| Compound | Space group | Case | Method | Isotropic HFCC for ¹³C [MHz] | ¹³C anisotropic hyperfine parameter b (A∥ = a + 2b) [MHz] | net unpaired spin inside the atomic Voronoi polyhedron [electrons] |
|---|---|---|---|---|---|---|
| 4H-SiC | P63mc | Os on Si's site, 4H polytype, charge +2, spin 1, on the quasi-cubic site of Si, about C3v symmetry, nucleus: C with 3 Si at 1.92 to 1.94 Å and 1 Os at 1.94 Å, 1.94 Å from the atom with the most spin, mean of 3 alike | PBEsol on HSE06 geometries | -5.98 | -1.66 | 0.084 |
| diamond (carbon) | - | Al substitutional adjacent to a Sn substitutional, charge 0, spin 1/2, about Cs symmetry, nucleus: C with 3 C at 1.47 to 1.53 Å and 1 Al at 1.81 Å, 2.21 Å from the atom with the most spin | PBEsol on HSE06 geometries | 90.8 | 38.1 | 0.303 |